| Crystal | Space group | System | Theory | Remark | Result | expt. |
|---|---|---|---|---|---|---|
| InSb3Te6 | - | neutral antisite Te on the Sb sublattice (site 1 of 3) in a sheet, supercell size: 20 atoms | PBE+D3 | - | calculated widest gap near the Fermi level 0.280 eV; calculated gap between filled and empty levels 0.000 eV | - |
| NbNiAl2 | I-4m2, tetragonal | (1 0 0) surface, 7.6 Å thick film | GGA-PBE | - | mean distance to the nearest neighbour 2.532 Å; distance between the film's outermost nuclei 6.130 Å; shortest distance between two atoms 2.443 Å | - |
| Al5PAs3Sb | Cm, monoclinic | - | PBE+D3(BJ) | - | calculated widest gap near the Fermi level 0.564 eV; calculated gap between filled and empty levels 0.564 eV | - |
| Y2Sc2InN5 | I4mm, tetragonal | - | MACE-MPA-0+D3(BJ) (machine-learned potential) | - | energy of formation -1.50 eV per atom | - |
| PaIr3 | P4/mmm, tetragonal | neutral antisite Pa on the Ir sublattice (site 2 of 2), (001) biaxial strain ε = +2.4%, 32-atom cell, Ir-rich limit | GGA-PBEsol | doubtful | defect formation energy 4.64 eV | - |
| ThGeO4 | I41/amd | - | r2SCAN meta-GGA | - | elastic constant C44 55.34 GPa; highest zone-centre vibration of the computed cell 826.9 cm⁻¹; Poisson's ratio (Hill average) 0.350; longitudinal speed of sound in a polycrystal 5.861 km/s; transverse speed of sound in a polycrystal 2.815 km/s; elastic Debye temperature 387.4 K | - |
| GdPd2P2 | I4/mmm | (100) surface, 4.1 Å film | GGA-PBE | - | work function 3.96 eV | - |
| NiFe | Pmma, orthorhombic | (0 0 1) surface, 17.2 Å thick film | MACE-MPA-0 (machine-learned potential) | - | surface energy 2.39 J/m² | - |
| Bi2Te2S | R-3m, rhombohedral | two-dimensional structure, 3-layer slab | PET-OMat-S+D3(BJ) (machine-learned potential) | - | cleavage energy 0.37 J/m² | - |
| MoCSi | I4mm | As substituting for C, 1 in 9 | GGA-PBEsol | - | substitution energy -1.09 eV | - |
| TiMo | Cmmm | (100) surface, 7.9 Å film | EAM (force field) | - | surface energy 2.02 J/m² | - |
| ZrWC2 | P-6m2, hexagonal | Hf atom occupying a Zr lattice site, Hf doping level: 25% | GGA-PBE | - | density of states within about 0.4 eV of the Fermi level 0.565 states/eV per atom | - |
| TiTaGe2Si2 | F222, orthorhombic | (1 1 0) surface, 8.4 Å thick film | r2SCAN meta-GGA | - | work function 4.20 eV | - |
| Cd3SeTe2 | P3m1 | neutral Cd vacancy (next to 3 Se and 1 Te), 24-atom cell, from the pure elements | PBE+D3 | doubtful: it includes the strain energy of another functional's geometry | defect formation energy 2.92 eV | - |
| Bi2Te2Se | R-3m, rhombohedral | two-dimensional structure, 1-layer | PBE0@PBE | - | calculated band gap 1.96 eV | Bi2Te2Se (R-3m): band gap 0.3 eV (n-type) |
| wurtzite MgTe | P63mc | - | GGA-PBEsol | - | calculated band gap 2.14 eV | band gap 3.49 eV (β, wurtzite, direct) |
| CaCuF4 | I4/mcm, tetragonal | neutral F vacancy, supercell size: 24 atoms | r2SCAN meta-GGA | doubtful: the moment doesn't fit the electron count, so bands are partly filled on this k-mesh | net spin moment of the cell 2.318 μB; largest spin moment on one atom 0.698 μB | - |
| NbSiC2 | P63mc, hexagonal | (10-10) surface, 11.0 Å thick film | DFT-LDA | - | surface energy 1.72 J/m² | - |
| Ga3Al3As5Sb | P1, triclinic | neutral antisite Sb on the Al sublattice (site 2 of 3), 24-atom cell, μ_i = μ_i(pure element) | MACE-MPA-0 (machine-learned potential) | - | defect formation energy 1.60 eV | - |
| CoCuSi2 | Pmc21, orthorhombic | (0 1 0) surface, 16.9 Å thick film | GGA-PBE | - | work function 3.98 eV | - |
| 4H-SnS2 | - | - | PET-MAD-S 1.6+D3(BJ) (machine-learned potential) | - | volume 23.0 Å³ per atom | - |
| TiVSi2 | Cmmm, orthorhombic | - | GGA-PBEsol | - | density of states within about 0.2 eV of the Fermi level 0.631 states/eV per atom; shear modulus (Hill average) 67.46 GPa; Young's modulus (Hill average) 177.5 GPa | - |
| chalcopyrite CdSnP2 | I-42d | (110) surface, 6.3 Å film | GGA-PBEsol | - | surface energy 0.70 J/m² | - |
| H2FeO2 | P-3m1 | sheet, 3 layers | LDA+U | doubtful: the run may have ended in a false, metastable or unconverged electronic or spin state | net moment 0.80 μB per atom | - |